First-principles data

CdPb₂HgSTe₃ [Pm] by DFT (r2SCAN) → formation energy per atom -0.38 eV per atom
PbZn₃Se₃Te [Pmm2] by DFT (LDA) → formation energy per atom -0.44 eV per atom
BaPdO₃ [C2/m] by DFT (r2SCAN) → formation energy per atom -1.65 eV per atom
Ag₂GeSe₂Te [Cmc2₁] by DFT-PBEsol → formation energy per atom -0.10 eV per atom
Ag2AuTeSe3Br [Cm] by PET-OMat-S (machine-learned potential) → formation energy per atom -0.13 eV per atom
YAlIn₂F₈ [P1̄] by PET-MAD-S 1.6 (machine-learned potential) → formation energy per atom -3.37 eV per atom
LiNbO3-type ZnSnO₃ by SevenNet-l3i5 (machine-learned potential) → formation energy per atom -1.52 eV per atom
CdSnAsSb [R3m] by BEEF-vdW → formation energy per atom -0.06 eV per atom
Be₅MgS₄Te₂ [P3m1] by DFT-PBEsol → formation energy per atom -0.79 eV per atom
HfSn2Se6 [C2/m] by PET-OMat-S (machine-learned potential) (remark: doubtful: it includes the strain energy of another functional's geometry) → formation energy per atom -0.63 eV per atom
TiIrGe [P6̄m2] by RPA@r2SCAN → formation energy per atom -0.72 eV per atom
Sn₃Se₄Te₂ [P3̄m1] by rVV10 → formation energy per atom -0.21 eV per atom
NaScSe₂ [R3̄m] by DFT (r2SCAN) → formation energy per atom -1.85 eV per atom
Au₃NbTe₄ [P4̄3m] by DFT-PBEsol → formation energy per atom -0.22 eV per atom
Rh3Pd2PtO6 [C2/m] by optB88-vdW (remark: doubtful: it includes the strain energy of another functional's geometry) → formation energy per atom -0.78 eV per atom
HfAu₅ [P6̄2m] by revTPSS → formation energy per atom -0.32 eV per atom
Au₂AgIn [I4/mmm] by DFT-PBEsol → formation energy per atom -0.14 eV per atom
MgInAlTe₄ [I4̄] by DFT (r2SCAN) → formation energy per atom -0.68 eV per atom
BaHgBiH [P4/nmm] by PET-MAD-S 1.6 (machine-learned potential) → formation energy per atom -0.53 eV per atom
Nb₂As [I4/mmm] by MS2 (remark: doubtful: it includes the strain energy of another functional's geometry) → formation energy per atom -0.51 eV per atom
RuAl₅ [Pmmm] by hybrid DFT (HSE06) → formation energy per atom -0.30 eV per atom
BaSr₃S₄ [P4/mmm] by DFT-PBEsol → formation energy per atom -2.16 eV per atom
YRhNiB₂C [I4̄m2] by SevenNet-l3i5 (machine-learned potential) → formation energy per atom -0.60 eV per atom
Y₂InGa [Amm2] by optB88-vdW (remark: doubtful: it includes the strain energy of another functional's geometry) → formation energy per atom -0.58 eV per atom